We ran r2SCAN+D3(BJ) on Ca3SrTa2O9 (space group P63/m) and found that its hole mass (harmonic mean over directions) is 2.737 m_e and its highest zone-centre vibration of the computed cell is 820.7 cm⁻¹.
We ran TASK on orthorhombic Ca₂In₂I₅Cl (space group Amm2) and found that its hole mass (harmonic mean over directions) is 1.391 m_e.
We ran PBEsol on ZrPtO4 (space group I41md) and found that its hole mass (harmonic mean over directions) is 1.498 m_e, its shear modulus (Hill average) is 74.45 GPa, its Young's modulus (Hill average) is 201.4 GPa, its elastic constant C11 is 428.3 GPa and its elastic constant C12 is 26.69 GPa.
We ran TPSS on monoclinic Li₂CdSiSe₃Te (space group Cm) (remark: doubtful) and found that its hole mass (harmonic mean over directions) is 1.002 m_e.
When KHf2N3 (space group P-3m1) is calculated with TASK, the hole mass (harmonic mean over directions) is 0.483 m_e.
When tetragonal Cs₂SnCl₂I₂ (space group I4/mmm) is calculated with TASK, the hole mass (harmonic mean over directions) is 0.330 m_e.
When InAlS2 (space group Pnma) is calculated with r2SCAN, the hole mass (harmonic mean over directions) is 0.512 m_e.
When rhombohedral Ba₂OsBiO₆ (space group R-3) is calculated with r2SCAN+SOC (remark: not the ground state; doubtful), the hole mass (harmonic mean over directions) is 2.082 m_e.
When tetragonal Sr₃PtO₄ (space group I4/mmm) is calculated with LDA, the hole mass (harmonic mean over directions) is 2.029 m_e.
We ran HSE06 on MgCdZnTe2Se (space group C2) and found that its hole mass (harmonic mean over directions) is 0.325 m_e, its shear modulus (Hill average) is 17.26 GPa, its Young's modulus (Hill average) is 45.82 GPa, its highest zone-centre vibration of the computed cell is 290.0 cm⁻¹, its energy of mixing from MgCdZnSe3 and MgCdZnTe3 in the Imm2 structure is 17.48 meV/atom and its Poisson's ratio (Hill average) is 0.328.
We ran mBJ on orthorhombic Sc₂S₂Te (space group Immm) and found that its hole mass (harmonic mean over directions) is 0.338 m_e.
We ran LDA on rhombohedral K₃Ag₃Bi₂ (space group R-3m) (remark: doubtful) and found that its hole mass (harmonic mean over directions) is 0.340 m_e.
When BiTaSe4 (space group I41/a) is calculated with PBEsol, the hole mass (harmonic mean over directions) is 0.455 m_e.
When cubic BaSrGe₂O₆ (space group Fm-3m) is calculated with r2SCAN (remark: doubtful), the hole mass (harmonic mean over directions) is 0.967 m_e.
When tetragonal Ba₂TlSbO₆ (space group I4/m) is calculated with HSE06 (remark: doubtful), the hole mass (harmonic mean over directions) is 1.536 m_e.
When La2CF2 (space group P-3m1) is calculated with v2-sregTM, the hole mass (harmonic mean over directions) is 3.381 m_e.